First-principles data

formula	space group	case	functional	remark	result
WCoSi	P3_112	-	PBE	-	density of states within about 0.2 eV of the Fermi energy 0.758 states/eV per atom
AgCuSnSe3	Cm	uniaxially strained by +1.5% along [100]	LDA	doubtful	density of states within about 0.2 eV of the Fermi energy 0.095 states/eV per atom
MgCuF4	Cmmm	in the MgMnF4 lattice	PBE	-	density of states within about 0.2 eV of the Fermi energy 0.606 states/eV per atom; electron spin polarization in an energy window around E_F -100 %; largest atomic spin magnetic moment 0.742 Bohr magnetons
PtCuAl2	P-3m1	-	PBEsol	-	density of states within about 0.2 eV of the Fermi energy 0.403 states/eV per atom; average v_F 8.625 10⁵ m/s
L12 TiZn3	Pm-3m	-	optB88-vdW	-	density of states within about 0.2 eV of the Fermi energy 0.815 states/eV per atom; average v_F 3.444 10⁵ m/s; shear modulus (VRH average) 49.80 GPa; Young's modulus (Voigt–Reuss–Hill average) 128.4 GPa; elastic stiffness constant C11 134.6 GPa; elastic stiffness constant C12 84.56 GPa
SnCdTe2	R-3m	-	PBEsol	-	density of states within about 0.2 eV of the Fermi energy 0.274 states/eV per atom; average v_F 6.374 10⁵ m/s
In6SbBi	P-6m2	-	r2SCAN	doubtful	density of states within about 0.2 eV of the Fermi energy 0.534 states/eV per atom
Ta2NbN3	P-6	-	PW91	doubtful	density of states within about 0.2 eV of the Fermi energy 0.110 states/eV per atom
IrO2 (iridium oxide)	P4_2/mnm	-	PBEsol	-	density of states within about 0.2 eV of the Fermi energy 0.477 states/eV per atom; shear modulus (VRH average) 102.6 GPa; Young's modulus (Voigt–Reuss–Hill average) 276.4 GPa; elastic stiffness constant C11 332.5 GPa; elastic stiffness constant C12 281.8 GPa; elastic stiffness constant C13 220.4 GPa
TaRuCuCo	Pmmm	at 7.5 GPa	PBE	-	density of states within about 0.2 eV of the Fermi energy 0.769 states/eV per atom; average v_F 2.544 10⁵ m/s; electron spin polarization in an energy window around E_F -58.22 %; largest atomic spin magnetic moment 0.569 Bohr magnetons
Zr4CN3	Cmmm	-1% uniaxial strain along [001]	PBE	-	density of states within about 0.2 eV of the Fermi energy 0.284 states/eV per atom; strain energy 1.478 meV/atom; applied uniaxial stress (σ > 0 for tension) -3.741 GPa
PdNi6	R-3	strained +1.5% in shear between [1-100] and [0001]	PBE	-	density of states within about 0.2 eV of the Fermi energy 1.712 states/eV per atom; electron spin polarization in an energy window around E_F -80.04 %; largest atomic spin magnetic moment 0.688 Bohr magnetons; strain energy 0.574 meV/atom; σ_shear 1.040 GPa
TaVC2	P4/mmm	in the TaNbC2 lattice	optB88-vdW	-	density of states within about 0.2 eV of the Fermi energy 0.602 states/eV per atom; average v_F 4.490 10⁵ m/s; shear modulus (VRH average) 159.5 GPa; Young's modulus (Voigt–Reuss–Hill average) 378.4 GPa; elastic stiffness constant C11 423.1 GPa; elastic stiffness constant C12 92.73 GPa
VHfCN	P4/mmm	-	RPBE	-	density of states within about 0.2 eV of the Fermi energy 0.667 states/eV per atom
B2 MgLi	Pm-3m	-	LDA	-	density of states within about 0.2 eV of the Fermi energy 0.403 states/eV per atom; average v_F 9.232 10⁵ m/s
Sr2HfRuO6	C2/m	-0.5% biaxial strain parallel to (100)	PBEsol	-	density of states within about 0.2 eV of the Fermi energy 0.266 states/eV per atom; electron spin polarization in an energy window around E_F -91.83 %; largest atomic spin magnetic moment 1.380 Bohr magnetons; strain energy 0.966 meV/atom; mean in-plane stress σ_∥ (positive = tensile) -2.179 GPa
HfAg	P4/nmm	-	LAK	-	density of states within about 0.2 eV of the Fermi energy 0.541 states/eV per atom; average v_F 4.400 10⁵ m/s
β-lithium aluminide	-	at 5 GPa	rSCAN	-	density of states within about 0.2 eV of the Fermi energy 0.130 states/eV per atom
CoNiSn4	R-3m	-	LDA	-	density of states within about 0.2 eV of the Fermi energy 0.389 states/eV per atom
Pd2Ge	P63/mmc	-	PW91	doubtful: the k-mesh, or the interpolation on it, may be too coarse	density of states within about 0.2 eV of the Fermi energy 0.517 states/eV per atom
WC-type niobium nitride	-	at 9 GPa	r2SCAN	-	density of states within about 0.2 eV of the Fermi energy 0.088 states/eV per atom
RuPtO4	Cmmm	-	LAK	-	density of states within about 0.2 eV of the Fermi energy 0.561 states/eV per atom
InGaNAs	Pmm2	-	r2SCAN+D3(BJ)	-	density of states within about 0.2 eV of the Fermi energy 0.212 states/eV per atom; average v_F 4.590 10⁵ m/s
In2AlNAs2	Imm2	-	LDA	-	density of states within about 0.2 eV of the Fermi energy 0.089 states/eV per atom
YAlAs2	P4/mmm	-	PBEsol	doubtful	density of states within about 0.2 eV of the Fermi energy 0.262 states/eV per atom
Au5Zn	R32	-	PBEsol	-	density of states within about 0.2 eV of the Fermi energy 0.284 states/eV per atom
Zr3CN	R-3	-	r2SCAN+SOC	-	density of states within about 0.2 eV of the Fermi energy 0.696 states/eV per atom
LaCu2Si2	I4/mmm	uniaxially strained by +4.5% along [110]	r2SCAN	-	density of states within about 0.2 eV of the Fermi energy 0.280 states/eV per atom; strain energy 13.40 meV/atom; applied uniaxial stress (σ > 0 for tension) 5.646 GPa
Nb2TiVSi4	Pmm2	+2.4% uniaxial deformation along [100], cell otherwise fixed	r2SCAN	-	density of states within about 0.2 eV of the Fermi energy 0.477 states/eV per atom
fcc iridium	Fm-3m	-	PBE	-	density of states within about 0.2 eV of the Fermi energy 0.949 states/eV per atom; average v_F 7.722 10⁵ m/s
MgLu2Ga	Fm-3m	in the MgLu2Al lattice	vdW-DF-cx	-	density of states within about 0.2 eV of the Fermi energy 0.615 states/eV per atom; average v_F 3.980 10⁵ m/s
Pt5InP	P4/mmm	+1.5% biaxial strain in the (001) plane	PBE	-	density of states within about 0.2 eV of the Fermi energy 0.164 states/eV per atom